Crystal  Case  Method  Remark  Result
amorphous Ga-Zn oxide (Ga:Zn = 1:1)  O atom (bonded to 2 Ga and 1 Zn; 2.45 Å from the defect) at interstitial H (charge -1; as a hydroxyl; nearest metals Zn at 2.4 Å, Ga at 2.4 Å, Zn at 2.4 Å, Zn at 2.6 Å and Ga at 3.2 Å)  r²SCAN  such values missed their lab check; a learned potential made the glass; metals trap two of the electrons; includes a lasting rearrangement of the glass  electric quadrupole coupling constant C_Q of the O-17 nucleus -4.31 MHz; η_Q 0.74
amorphous Ga-Zn mixed oxide with a molar Ga-to-Zn ratio of 1:5  O atom (bonded to 2 Ga and 2 Zn; to 2 Ga and 1 Zn without the defect; 2.35 Å from the defect) at an O vacancy (charge 0; the missing O was bonded to 1 Ga and 3 Zn; nearest metals Zn at 1.6 Å, Ga at 1.6 Å, Zn at 2.4 Å, Zn at 2.4 Å and Ga at 3.2 Å)  LAK on r²SCAN geometries  such values missed their lab check; a learned potential made the glass  electric quadrupole coupling constant C_Q of the O-17 nucleus -3.20 MHz
amorphous In-Ga mixed oxide with a molar In-to-Ga ratio of 1:2  O atom (bonded to 1 In and 3 Ga; 3.07 Å from the defect) at an O vacancy (charge 0; the missing O was bonded to 3 Ga; nearest metals Ga at 1.5 Å, Ga at 1.5 Å, Ga at 2.4 Å, Ga at 3.0 Å and Ga at 3.0 Å)  r²SCAN  such values missed their lab check; a learned potential made the glass  electric quadrupole coupling constant C_Q of the O-17 nucleus 3.09 MHz; η_Q 0.50
amorphous In-Zn mixed oxide with a molar In-to-Zn ratio of 1:3  O atom (bonded to 2 In and 1 Zn; 3.20 Å from the defect) at an O vacancy (charge +2; the missing O was bonded to 4 Zn; nearest metals Zn at 1.8 Å, Zn at 1.9 Å, Zn at 2.0 Å, Zn at 2.1 Å and Zn at 3.0 Å)  HSE06 on r²SCAN geometries  such values missed their lab check; a learned potential made the glass  electric quadrupole coupling constant C_Q of the O-17 nucleus 5.41 MHz
amorphous-phase In2O3  O atom (bonded to 4 In; 3.75 Å from the defect) at interstitial H (charge +1; as a hydroxyl; nearest metals In at 2.5 Å, In at 2.6 Å, In at 2.7 Å, In at 2.8 Å and In at 2.9 Å)  r²SCAN  such values missed their lab check; a learned potential made the glass  electric quadrupole coupling constant C_Q of the O-17 nucleus 3.35 MHz; η_Q 0.43
amorphous In-Ga oxide (In:Ga = 1:5)  O atom (bonded to 1 In and 2 Ga; 3.53 Å from the defect) at interstitial H (charge -1; as a hydroxyl; nearest metals Ga at 2.2 Å, In at 2.6 Å, Ga at 2.8 Å, Ga at 2.8 Å and Ga at 3.1 Å)  LAK on r²SCAN geometries  such values missed their lab check; a learned potential made the glass; metals trap two of the electrons, and in HSE06 such forms are almost never as stable as charge +1; includes a lasting rearrangement of the glass; the sign means little, as η is near 1  electric quadrupole coupling constant C_Q of the O-17 nucleus -2.35 MHz
a-In–Ga–Zn–O with cation ratio In:Ga:Zn = 4:1:1  O atom (bonded to 2 In and 1 Zn; 3.52 Å from the defect) at interstitial H (charge -1; as H on metal; nearest metals Ga at 1.6 Å, In at 2.0 Å, In at 3.1 Å, In at 3.3 Å and In at 3.4 Å)  LAK on r²SCAN geometries  such values missed their lab check; a learned potential made the glass; usually not the lowest form at this charge; includes a lasting rearrangement of the glass  electric quadrupole coupling constant C_Q of the O-17 nucleus 4.87 MHz
amorphous Ga-Zn mixed oxide with a molar Ga-to-Zn ratio of 5:1  O atom (bonded to 1 Ga and 2 Zn; 3.21 Å from the defect) at an O vacancy holding one H (charge +1; as H on metal; the missing O was bonded to 2 Ga and 1 Zn; nearest metals Ga at 1.8 Å, Ga at 2.2 Å, Zn at 2.4 Å, Ga at 2.9 Å and Ga at 3.1 Å)  LAK on r²SCAN geometries  such values missed their lab check; a learned potential made the glass  electric quadrupole coupling constant C_Q of the O-17 nucleus 4.50 MHz
amorphous In-Ga-Zn oxide (In:Ga:Zn = 2:1:3)  O atom (bonded to 2 In and 2 Zn at 1.98 to 2.13 Å), defect-free, quenched sample 6  r²SCAN  such values missed their lab check; a learned potential made the glass  electric quadrupole coupling constant C_Q of the O-17 nucleus -2.94 MHz; η_Q 0.26
amorphous Ga-Zn mixed oxide with a molar Ga-to-Zn ratio of 2:1  O atom (bonded to 3 Ga; 2.94 Å from the defect) at an O vacancy with one H 4.1 Å away (charge -1; as H on metal; the missing O was bonded to 2 Ga and 1 Zn; the metals nearest to the vacant site are Zn at 1.3 Å, Ga at 1.4 Å, Ga at 2.5 Å, Ga at 3.3 Å and Ga at 3.7 Å)  r²SCAN  such values missed their lab check; a learned potential made the glass; metals trap two of the electrons; includes a lasting rearrangement of the glass  electric quadrupole coupling constant C_Q of the O-17 nucleus 5.43 MHz; η_Q 0.44
a-In–Ga–Zn–O with cation ratio In:Ga:Zn = 1:3:6  O atom (bonded to 1 In and 3 Zn; 2.11 Å from the defect) at an O vacancy (charge +2; the missing O was bonded to 1 In and 3 Zn; nearest metals Zn at 2.2 Å, Zn at 2.2 Å, Zn at 2.3 Å, In at 2.4 Å and Zn at 3.0 Å)  LAK on r²SCAN geometries  such values missed their lab check; a learned potential made the glass; includes a lasting rearrangement of the glass  electric quadrupole coupling constant C_Q of the O-17 nucleus 1.54 MHz
amorphous In-Zn mixed oxide with a molar In-to-Zn ratio of 2:1  O atom (bonded to 3 In and 1 Zn; 2.76 Å from the defect) at an O vacancy holding one H (charge +1; as H on metal; the missing O was bonded to 3 In and 1 Zn; nearest metals Zn at 2.0 Å, In at 2.1 Å, In at 2.2 Å, In at 2.8 Å and In at 3.5 Å)  LAK on r²SCAN geometries  such values missed their lab check; a learned potential made the glass  electric quadrupole coupling constant C_Q of the O-17 nucleus 2.37 MHz
amorphous In-Ga-Zn oxide (In:Ga:Zn = 5:1:6)  O atom (bonded to 2 In, 1 Ga and 1 Zn; to 2 In and 2 Zn without the defect; 3.14 Å from the defect) at an O vacancy holding two H (charge +2; as one H on metal and a hydroxyl; the missing O was bonded to 2 In and 1 Ga; nearest metals Ga at 1.8 Å, In at 2.3 Å, In at 2.4 Å, Zn at 3.4 Å and Zn at 3.7 Å)  LAK on r²SCAN geometries  such values missed their lab check; a learned potential made the glass  electric quadrupole coupling constant C_Q of the O-17 nucleus -2.98 MHz
amorphous In-Ga-Zn oxide (In:Ga:Zn = 1:1:4)  O atom (bonded to 1 In, 1 Ga and 2 Zn; 3.27 Å from the defect) at an O vacancy with one H 3.4 Å away (charge -1; as H on metal; the missing O was bonded to 1 Ga and 2 Zn; the metals nearest to the vacant site are Zn at 1.6 Å, Zn at 1.7 Å, Zn at 2.1 Å, Zn at 2.2 Å and Zn at 3.3 Å)  HSE06 on r²SCAN geometries  such values missed their lab check; a learned potential made the glass; it may ionize in a larger cell; metals trap two of the electrons, and in HSE06 such forms are almost never as stable as charge +1; includes a lasting rearrangement of the glass; the sign means little, as η is near 1  electric quadrupole coupling constant C_Q of the O-17 nucleus -3.42 MHz
amorphous In-Ga-Zn oxide (In:Ga:Zn = 3:1:1)  O atom (neighbours Ga at 1.85 Å (which has 4 O), Ga at 1.87 Å (4 O), In at 2.12 Å (5 O); 2.42 Å from the defect) at an O vacancy (charge +2; the missing O was bonded to 2 In and 1 Ga; nearest metals Ga at 2.1 Å, In at 2.2 Å, In at 2.3 Å, In at 3.2 Å and Zn at 3.3 Å)  r²SCAN  such values missed their lab check; a learned potential made the glass; includes a lasting rearrangement of the glass  electric quadrupole coupling constant C_Q of the O-17 nucleus 5.08 MHz; η_Q 0.08
amorphous Ga-Zn mixed oxide with a molar Ga-to-Zn ratio of 1:2  O atom (bonded to 2 Ga and 1 Zn; 3.05 Å from the defect) at an O vacancy (charge +2; the missing O was bonded to 3 Zn; nearest metals Zn at 1.8 Å, Zn at 1.9 Å, Ga at 3.0 Å, Ga at 3.1 Å and Ga at 3.2 Å)  r²SCAN  such values missed their lab check; a learned potential made the glass; includes a lasting rearrangement of the glass  electric quadrupole coupling constant C_Q of the O-17 nucleus 5.72 MHz; η_Q 0.60
amorphous In-Ga oxide (In:Ga = 1:1)  O atom (neighbours Ga at 1.85 Å (which has 4 O), Ga at 1.88 Å (5 O), In at 2.21 Å (5 O); 3.9 Å from the defect) at an O vacancy (charge +2; the missing O was bonded to 2 In and 1 Ga; nearest metals In at 2.1 Å, In at 2.7 Å, Ga at 3.0 Å, Ga at 3.0 Å and Ga at 3.2 Å)  LAK on r²SCAN geometries  such values missed their lab check; a learned potential made the glass; includes a lasting rearrangement of the glass  electric quadrupole coupling constant C_Q of the O-17 nucleus -3.64 MHz; η_Q 0.64
a-In–Ga–Zn–O with cation ratio In:Ga:Zn = 3:2:1  O atom (bonded to 1 In, 1 Ga and 1 Zn at 1.84 to 2.13 Å), undefected host, quenched structure no. 4  r²SCAN  such values missed their lab check; a learned potential made the glass  electric quadrupole coupling constant C_Q of the O-17 nucleus 4.30 MHz; η_Q 0.05
amorphous-phase InGaZnO4  O atom (bonded to 3 In and 1 Zn; 3.81 Å from the defect) at an O vacancy holding one H (charge -1; as H on metal; the missing O was bonded to 1 In, 1 Ga and 1 Zn; nearest metals Zn at 1.7 Å, In at 1.9 Å, Ga at 2.3 Å, Ga at 2.6 Å and Ga at 3.1 Å)  LAK on r²SCAN geometries  such values missed their lab check; a learned potential made the glass; it may ionize in a larger cell; metals trap two of the electrons, and in HSE06 such forms are almost never as stable as charge +1  electric quadrupole coupling constant C_Q of the O-17 nucleus -2.67 MHz
amorphous In-Zn oxide (In:Zn = 5:1)  O atom (bonded to 2 In and 2 Zn at 2.01 to 2.27 Å), defect-free, quenched sample 5  HSE06 on r²SCAN geometries  such values missed their lab check; a learned potential made the glass  electric quadrupole coupling constant C_Q of the O-17 nucleus 3.89 MHz
amorphous In-Zn oxide (In:Zn = 1:2)  O atom (bonded to 1 In and 3 Zn; 3.24 Å from the defect) at interstitial H (charge -1; as a hydroxyl; nearest metals Zn at 2.4 Å, Zn at 2.5 Å, In at 2.9 Å, Zn at 3.0 Å and In at 3.1 Å)  HSE06 on r²SCAN geometries  such values missed their lab check; a learned potential made the glass; it may ionize in a larger cell; metals trap two of the electrons, and in HSE06 such forms are almost never as stable as charge +1; includes a lasting rearrangement of the glass  electric quadrupole coupling constant C_Q of the O-17 nucleus 0.61 MHz
a-In–Ga–Zn–O with cation ratio In:Ga:Zn = 2:3:1  O atom (bonded to 2 In, 1 Ga and 1 Zn; 3.00 Å from the defect) at interstitial H (charge -1; as a hydroxyl; nearest metals Zn at 2.3 Å, Zn at 2.4 Å, In at 2.6 Å, Ga at 2.6 Å and Ga at 2.7 Å)  r²SCAN  such values missed their lab check; a learned potential made the glass; metals trap two of the electrons, and in HSE06 such forms are almost never as stable as charge +1; includes a lasting rearrangement of the glass  electric quadrupole coupling constant C_Q of the O-17 nucleus -2.17 MHz; η_Q 0.51
a-In–Ga–Zn–O with cation ratio In:Ga:Zn = 1:4:1  O atom (bonded to 2 Ga and 1 Zn; 3.42 Å from the defect) at an O vacancy holding two H (charge 0; as two H on metals; the missing O was bonded to 2 Ga and 1 Zn; nearest metals Ga at 1.8 Å, Ga at 2.4 Å, Zn at 2.6 Å, Ga at 3.0 Å and Ga at 3.6 Å)  r²SCAN  such values missed their lab check; a learned potential made the glass; includes a lasting rearrangement of the glass  electric quadrupole coupling constant C_Q of the O-17 nucleus 5.07 MHz; η_Q 0.85
amorphous In-Ga mixed oxide with a molar In-to-Ga ratio of 3:1  O atom (bonded to 3 In and 1 Ga at 2.04 to 2.40 Å), undefected host, quenched structure no. 5  r²SCAN  such values missed their lab check; a learned potential made the glass  electric quadrupole coupling constant C_Q of the O-17 nucleus -2.52 MHz; η_Q 0.48
a-In–Ga–Zn–O with cation ratio In:Ga:Zn = 1:3:2  O atom (bonded to 2 Ga and 1 Zn; 2.81 Å from the defect) at an O vacancy holding two H (charge +2; as one H on metal and a hydroxyl; the missing O was bonded to 1 Ga and 3 Zn; nearest metals Zn at 1.8 Å, Zn at 1.9 Å, Ga at 2.2 Å, Zn at 2.9 Å and Ga at 3.3 Å)  r²SCAN  such values missed their lab check; a learned potential made the glass  electric quadrupole coupling constant C_Q of the O-17 nucleus 5.72 MHz; η_Q 0.44
a-In–Ga–Zn–O with cation ratio In:Ga:Zn = 1:2:1  O atom (bonded to 2 Ga and 1 Zn; 2.79 Å from the defect) at an O vacancy holding one H (charge -1; as H on metal; the missing O was bonded to 1 In and 2 Ga; nearest metals Ga at 1.7 Å, Ga at 2.1 Å, Ga at 2.5 Å, In at 3.2 Å and In at 3.4 Å)  HSE06 on r²SCAN geometries  such values missed their lab check; a learned potential made the glass; metals trap two of the electrons, and in HSE06 such forms are almost never as stable as charge +1; includes a lasting rearrangement of the glass  electric quadrupole coupling constant C_Q of the O-17 nucleus 5.70 MHz
a-In–Ga–Zn–O with cation ratio In:Ga:Zn = 5:1:3  O atom (bonded to 3 In at 2.07 to 2.19 Å), undefected host, quenched structure no. 6  HSE06 on r²SCAN geometries  such values missed their lab check; a learned potential made the glass  electric quadrupole coupling constant C_Q of the O-17 nucleus 3.75 MHz
amorphous In-Ga oxide (In:Ga = 2:1)  O atom (bonded to 3 In and 1 Ga at 1.88 to 2.55 Å), defect-free, quenched sample 7  HSE06 on r²SCAN geometries  such values missed their lab check; a learned potential made the glass  electric quadrupole coupling constant C_Q of the O-17 nucleus -2.97 MHz
amorphous In-Ga-Zn oxide (In:Ga:Zn = 2:1:2)  O atom (bonded to 2 In, 1 Ga and 1 Zn; 3.09 Å from the defect) at interstitial H (charge -1; as a hydroxyl; nearest metals Zn at 2.4 Å, In at 2.5 Å, Zn at 2.6 Å, Zn at 3.0 Å and In at 3.0 Å)  r²SCAN  such values missed their lab check; a learned potential made the glass; it may ionize in a larger cell; metals trap two of the electrons, and in HSE06 such forms are almost never as stable as charge +1; includes a lasting rearrangement of the glass  electric quadrupole coupling constant C_Q of the O-17 nucleus 3.55 MHz; η_Q 0.81
amorphous In-Zn mixed oxide with a molar In-to-Zn ratio of 1:5  O atom (bonded to 4 Zn; 3.11 Å from the defect) at an O vacancy with one H 2.6 Å away (charge +1; as H on metal; the missing O was bonded to 1 In and 3 Zn; the metals nearest to the vacant site are Zn at 2.4 Å, Zn at 2.6 Å, Zn at 2.7 Å, In at 2.9 Å and Zn at 3.1 Å)  HSE06 on r²SCAN geometries  such values missed their lab check; a learned potential made the glass; includes a lasting rearrangement of the glass  electric quadrupole coupling constant C_Q of the O-17 nucleus -2.57 MHz
amorphous Ga2O3  O atom (bonded to 3 Ga; 2.61 Å from the defect) at an O vacancy (charge 0; the missing O was bonded to 3 Ga; nearest metals Ga at 1.4 Å, Ga at 1.5 Å, Ga at 2.8 Å, Ga at 3.2 Å and Ga at 3.3 Å)  HSE06 on r²SCAN geometries  such values missed their lab check; a learned potential made the glass  electric quadrupole coupling constant C_Q of the O-17 nucleus 6.26 MHz